Relaxed structures from a DFT study of the aqueous oxidation of the Si-H bond of SiF3-H by ClO⁻; 3 further explicit waters, multistep oxidation

They can include metastable forms and fragments. Learned potentials proposed many of the starting structures.

The reactants' complex (1 Cl, 3 F, 7 H, 4 O and 1 Si atoms, charge -1, singlet), relaxed in B3LYP-D4 in a continuum of water:
16
pbc="F F F"
F -0.058 0.065 2.787
Si 0.892 0.951 1.869
F 0.614 2.461 2.311
F 2.394 0.652 2.308
H 0.66 0.801 0.448
O 0.27 -1.942 -0.63
Cl 1.372 -2.121 0.652
O 0.963 0.043 -2.224
O -1.964 -0.851 0.222
O -1.464 1.313 -1.5
H 1.709 0.511 -1.82
H 0.763 -0.72 -1.596
H -2.686 -1.43 -0.062
H -1.75 0.608 -0.877
H -1.118 -1.318 -0.071
H -0.597 0.977 -1.819

The products' complex (1 Cl, 3 F, 7 H, 4 O and 1 Si atoms, charge -1, singlet), relaxed in B3LYP-D4 in a continuum of water:
16
pbc="F F F"
F -1.563 -2.573 -0.952
Si -0.74 -1.811 0.239
F 0.708 -2.442 -0.332
F -2.158 -1.034 0.735
H -1.232 -2.405 2.339
O -0.53 -2.572 1.694
Cl 1.491 3.457 -0.742
O -0.104 -0.249 -0.1
O -1.1 2.05 0.171
O 2.174 0.453 -0.911
H 0.854 -0.058 -0.457
H -0.599 0.651 0.06
H -1.284 2.289 1.094
H 2.044 1.439 -0.913
H -0.307 2.593 -0.089
H 2.346 0.212 -1.836

An intermediate (1 Cl, 3 F, 7 H, 4 O and 1 Si atoms, charge -1, singlet), relaxed in B3LYP-D4 in a continuum of water:
16
pbc="F F F"
F 0.107 -0.245 -1.845
Si -1.419 -0.219 -0.988
F -1.702 1.274 -1.628
F -2.933 -0.178 -0.201
H -1.822 -1.419 -1.745
O -1.655 -0.483 2.841
Cl -1.858 -2.163 3.04
O 2.406 1.14 -1.563
O 2.057 -0.237 0.8
O -0.642 -0.252 0.49
H -1.278 -0.392 1.897
H 2.243 2.093 -1.505
H 2.277 0.262 1.601
H 2.34 0.336 0.048
H 0.349 -0.26 0.534
H 1.532 0.744 -1.776

An intermediate (1 Cl, 3 F, 7 H, 4 O and 1 Si atoms, charge -1, singlet), relaxed in B3LYP-D4 in a continuum of water:
16
pbc="F F F"
F 2.934 2.073 0.829
Si 1.608 1.561 -0.073
F 2.505 1.422 -1.431
F 0.901 3.031 0.017
H 1.349 0.45 0.867
O 0.153 0.845 -0.888
Cl -0.479 1.543 -2.324
O -1.959 0.171 0.807
O 0.279 -1.986 -1.295
O -1.509 -2.545 0.824
H -1.217 0.463 0.231
H -1.811 0.626 1.651
H -0.316 -2.276 -0.568
H 0.291 -1.012 -1.201
H -1.699 -1.58 0.922
H -1.03 -2.788 1.631

An intermediate (1 Cl, 3 F, 7 H, 4 O and 1 Si atoms, charge -1, singlet), relaxed in B3LYP-D4 in a continuum of water:
16
pbc="F F F"
F -2.138 1.312 -1.901
Si -1.152 1.228 -0.531
F -2.317 1.967 0.461
F -1.701 -0.296 -0.08
H -0.418 2.498 -0.768
O 0.14 0.244 -1.427
Cl 1.362 1.095 -2.236
O -0.007 1.078 1.137
O 0.621 -1.369 1.922
O 1.077 -2.157 -0.631
H 0.819 1.582 1.065
H 0.247 0.155 1.449
H 0.835 -1.781 1.045
H 0.706 -1.304 -0.978
H 1.445 -1.406 2.432
H 0.481 -2.846 -0.961
